crystal & space group & method & result \\
\hline
monoclinic C$_{14}$H$_{12}$BClN$_2$O$_2$ & No. 12 & r2SCAN+rVV10 & hole mass (at 2° from c) 10 m_e \\
SrCaPtAl & R3m & r2SCAN+rVV10 & wavelength (dip in reflectance) 510 nm; reflectance (dip in reflectance) 49 % \\